Calculated properties

We ran r²SCAN ΔSCF on an In atom (with a share of the trapped electrons; neighbours O at 2.12, 2.23, 2.26, 2.26 and 2.45 Å; nearest metal In at 3.04 Å; 2.0 Å from the defect) at an O vacancy (charge 0; the missing O was bonded to 2 In and 2 Zn; nearest metals In at 1.5 Å, In at 2.0 Å, Zn at 2.5 Å, Zn at 2.9 Å and Zn at 3.0 Å) in amorphous In-Zn oxide (In:Zn = 1:3) (remark: not checked against measurements; a learned potential made the glass; includes a lasting rearrangement of the glass) and found that its core-level In 3d binding-energy shift (relative to its element's mean in the defect-free film) is -0.21 eV.
We ran harmonic transition-state theory on RPBE//rev-vdW-DF2 on the elementary step Ir(hfac)(CO)2* → Ir(CF3C(O)CC(CF3)O)(CO)2* + H* on CH3-precovered Ir(211) (5.5 CH3/nm²) (1.82 nm² cell, hfac: hexafluoroacetylacetonate) (remark: may be too fast, as any rise to the separated fragments isn't counted) and found that its log10 of the reaction probability per collision from the gas (300 °C, if the layer doesn't block it) is -17.4.
We ran r²SCAN on HSE06 geometries on a defect pair of W substituting for Hf and a vacant O site in monoclinic hafnium(IV) oxide in P21/c (charge -1, spin 3/2, on the O site with 3 Hf at a mean 2.08 Å, about C1 symmetry, nucleus: O with 1 W at 2.02 Å and 2 Hf at 2.02 to 2.09 Å, 2.02 Å from the atom with the most spin) (remark: in a test radical the isotropic part was over 25% off the all-electron value) and found that its isotropic ¹⁷O hyperfine coupling a is -2.72 MHz and its axial ¹⁷O hyperfine coupling b (A∥ = a + 2b) is 1.80 MHz.
When a V_N–O complex near the Si3N4/polar Al0.25Ga0.75N interface (a-Si3N4/Al0.25Ga0.75N(000-1) N-face, interface 2, 1.4 Å into the a-Si3N4) is calculated with r²SCAN (remark: one site in one model; one charge is only metastable; the same calculation in HSE06 missed its lab check), the transition level above valence band of Al0.25Ga0.75N (+1/0) is 3.22 eV.
When an N atom (in a molecule with no bond to the surface; bonded to 2 H and C; accepting an H bond from O, donating an H bond to O) of intact adsorbed ethylenediamine on (101)-oriented α-cristobalite SiO2 with a single-silanol surface concentration of 4.9 × 10¹⁴ cm⁻² (adsorbate coverage of 0.61 per nm²) is calculated with HSE06 ΔSCF on r²SCAN+rVV10 geometries (remark: its lab check passed, but had no case like this), the core-level N 1s binding energy (from the vacuum level of the adsorbate-free surface, calibrated to one measured line) is 405.13 eV.
When Ti(N(CH3)2)2Cl adsorbed on Si/Ti-terminated C54-TiSi2(131) (axes a < b < c) is calculated with optB88-vdW//rev-vdW-DF2 (remark: the same calculation in rev-vdW-DF2 missed its lab check), the formation energy (against Ti(s), CH4(g), NH3(g), HCl(g) and H2(g)) is -2.47 eV.
We ran TASK on r²SCAN geometries on GaAlAs2 (P-4m2) with S on 3.12% of the As sites (6.8×10²⁰ cm⁻³) (ordered alloy, periodic array of neutral dopants, at the undoped r2SCAN lattice, no spin-orbit coupling) (remark: not checked against measurements) and found that its Fermi level above the conduction band edge (undoped host with as many electrons in rigid bands) is 0.464 eV and its density of states at the Fermi level (undoped host with as many electrons in rigid bands) is 4.3e+21 per eV per cm³.
When diffusion of interstitial N in Ti2AlC in P63/mmc (fast-diffusion direction, which lies in the (001) plane, NH3/H2 atmosphere at 1 bar per gas, dilute-limit model excluding compound formation) is calculated with PBEsol + harmonic transition-state theory on rescaled r²SCAN geometries and vibrations (remark: not checked against measurements; reaching this path from the most stable site may cost more; beyond the dilute limit, so only a formal value), the log10 of the permeability in atoms/(m s) (100 °C) is 13.5, the log10 of the permeability in atoms/(m s) (400 °C) is 18.1 and the log10 of the permeability in atoms/(m s) (800 °C) is 20.5.
When Co substituting for Hf in hafnium(IV) silicate in I41/amd (charge -1, spin 2, about C2v symmetry, nucleus: Si with 4 O at 1.61 to 1.62 Å, 2.79 Å from the atom with the most spin) is calculated with HSE06 (remark: the isotropic part lacks core polarization), the isotropic ²⁹Si hyperfine coupling a is 2.90 MHz and the axial ²⁹Si hyperfine coupling b (A∥ = a + 2b) is -0.57 MHz.
When the SiH3Cl* → SiH2Cl* + H* reaction on CO-precovered (6.2 CO/nm²) RuSi(110) of CsCl type with Ru/Si termination (periodic surface cell of 0.97 square nanometres) is calculated with r²SCAN+rVV10//rev-vdW-DF2 (remark: the same calculation in rev-vdW-DF2 missed its lab check on clean surfaces' barriers; it may split as it lands), the activation barrier from the adsorbed reactant is 0.67 eV.
When a B atom (in B2H5; bonded to 4 H and B) of reacted B2H6 (split into B2H5 (on O) and H (on Ga)) on clean (010) surface of β-Ga2O3 (adsorbate coverage of 0.73 per nm²) is calculated with r²SCAN ΔSCF on r²SCAN+rVV10 geometries (remark: not checked against measurements; the surface is metastable, as it has a lower form; other products may be lower), the core-level B 1s binding-energy shift (relative to B bonded to 4 H and B in gaseous B2H6) is -1.36 eV, the initial-state part of the B 1s shift (relative to B bonded to 4 H and B in gaseous B2H6) is 0.10 eV and the final-state (screening) part of the B 1s shift (relative to B bonded to 4 H and B in gaseous B2H6) is -1.46 eV.
We ran RPBE ΔSCF on r²SCAN+rVV10 geometries on a Cl atom (in Cl3Si; bonded to Si; one of 2 alike) of reacted SiHCl3 (split into Cl3Si (on Pd) and H (on Pd)) on bare Pd(111) (coverage 0.95 per nm²) (remark: its lab check passed, but had no case like this; other products may be lower) and found that its core-level Cl 2p3/2 binding energy (from the Fermi level, calibrated to one measured line) is 198.30 eV.
When gaseous SiCl3(iPr-amd) (name: trichloro(N,N'-diisopropylacetamidinato)silane) is calculated with ωB97X-D3(BJ), the shortest Si-Cl distance (center to ligand) is 2.071 Å, the longest Si-Cl distance (center to ligand) is 2.120 Å, the shortest Si-N distance (center to ligand) is 1.794 Å, the longest Si-N distance (center to ligand) is 1.970 Å, the smallest Cl-Si-Cl angle is 96 degrees and the largest Cl-Si-Cl angle is 116 degrees.
When thermal ALD of TiN on N/Ti-terminated TiN(100) from Ti(CH3)2Cp2, then NH3 (doses: 10 Pa for 2 s then 100 Pa for 10 s, with 5 s purges) is calculated with a mean-field microkinetic model on r²SCAN+rVV10//rev-vdW-DF2 (worse than guessing on published processes) (remark: this model missed its lab check; the model lacks some of a nitride's states, so a lack of growth may be false; the model has no sink for the precursor's carbon, so any that stays limits growth; no sign that the precursor is stable), the highest temperature of the ALD window (scanned from 50 to 400 °C) is 350 °C.
When the gas-phase protolysis Ni(CH2CHCH2)Cp + CH3SH → Ni(CH2CHCH2)(CH3S) + CpH is calculated with PW6B95-D3(BJ)//ωB97X-D3(BJ) (remark: the same calculation in ωB97M-V missed its lab check on activation energies; the saddle lies below the separated products; part of the path wasn't followed, so the barrier may be higher), the activation enthalpy at 298 K (from separated reactants, singlet path) is 58.9 kJ/mol.
When the reaction CHC* → CH* + C* on Al/Cu-terminated η2-CuAl(001) (axes b < c < a) is calculated with optB88-vdW//rev-vdW-DF2 (remark: the same calculation in rev-vdW-DF2 missed its lab check; the surface itself rearranges), the activation barrier from the adsorbed reactant is 1.80 eV.
We ran r²SCAN-D4//ωB97X-D3(BJ) on gaseous TaF4(NiPr2) (name: (diisopropylamido)tetrafluorotantalum) (remark: not checked against measurements) and found that its vertical ionization energy is 9.15 eV, its vertical electron affinity is 0.26 eV, its adiabatic electron affinity is 0.52 eV and its anion vertical detachment energy is 1.26 eV.
When the etch step (*N)2SiF2 + HCl(g) → (*N)SiClF2 + *NH (HCl breaking the Si-N back bond; once the site has reacted with 1 HF; the site also has a dative bond to *NH2) on β-Si3N4(0001) terminated with 6.0 NH2/nm² and 6.0 NH/nm² (in-plane supercell area: 1.50 nm2) is calculated with HSE06-D3(BJ)//r²SCAN+rVV10 (remark: not checked against measurements; a proton is already shared or passed in the adsorbed state), the adsorption energy before reaction (negative if bound) is -1.10 eV.
When wurtzite Al0.67Sc0.33N alloyed with Zn at 4.17% of the metal sites and O at 4.17% of the non-metal sites (stress-free, single Al30Sc16Zn2N46O2 special quasirandom structure, collective polarization reversal through the hexagonal-BN-like intermediate) is calculated with PBEsol (remark: the same calculation in r2SCAN+rVV10 missed its lab check; real films switch at far lower fields), the intrinsic coercive field from the path's steepest slope (forward) is 8.7 MV/cm and the intrinsic coercive field from the path's steepest slope (backward) is 8.8 MV/cm.
When a defect pair of As substituting for Ge and Si substituting for Ge in rutile germanium(IV) oxide (lowest-energy structure taken separately for each charge) is calculated with DD-r²SCAN (remark: not checked against measurements), the lowest principal value of the elastic dipole (positive if it expands the crystal) (charge +1, Fermi level at the valence band top) is -13.3 eV, the middle principal value of the elastic dipole (positive if it expands the crystal) (charge +1, Fermi level at the valence band top) is -10.7 eV and the highest principal value of the elastic dipole (positive if it expands the crystal) (charge +1, Fermi level at the valence band top) is -5.1 eV.
When the etch step (*Si)(*SiH)Si(OH)2 + H2O(g) + NH3(g) → (*Si)Si(OH)3 + *SiH2 + NH3(g) (H2O breaking the Si-Si chain bond, with NH3 as the proton's relay; once the site has reacted with 1 H2O) on H/Si(110) at a coverage of one H on every top-layer Si atom (lateral cell size: 1.25 nm²) is calculated with r²SCAN+rVV10 (remark: not checked against measurements; other bonds change too), the reaction energy (from the separated reactants to the separated products) is -0.34 eV, the reaction energy (from the separated reactants to the adsorbed products, before desorption) is -0.48 eV and the desorption energy of the gaseous product is 0.13 eV.
We ran HSE06-D3(BJ)//r²SCAN+rVV10 on the reaction Hf(C2H5)4* → Hf(C2H5)4(g) at the added Hf atom (originally bonded to 6 F) on (100) HfF4 with one additional HfF4 unit (in-plane supercell area: 1.52 nm2) (remark: not checked against measurements) and found that its desorption energy of the etch product is 1.36 eV.
When monolayer AlInSeTe2 in the α-In2Se3 structure (bottom to top: Te-Al-Se-In-Te) (a polar form but with AbBaC stacking, at its own relaxed lattice constant, the polar form being the fourfold-metal-below one) is calculated with r²SCAN (remark: not checked against measurements), the energy relative to the polar form is 9.88 meV per 5-atom cell.
When Cu substituting for Y in bixbyite yttrium sesquioxide (Y site with O coordination number 6 and average bond distance 2.28 Å, supercell moment 2 μB for charge 0, 1 μB for charge -1, metastable atomic arrangement for charge 0) is calculated with DD-r²SCAN + one-dimensional multiphonon theory with HSE06 coupling (remark: the host also self-traps holes; from an extrapolated curve; such values missed their lab check badly, and real capture can be far faster), the direct multiphonon capture cross-section at 300 K (hole capture at charge -1) is 1.1e-15 cm².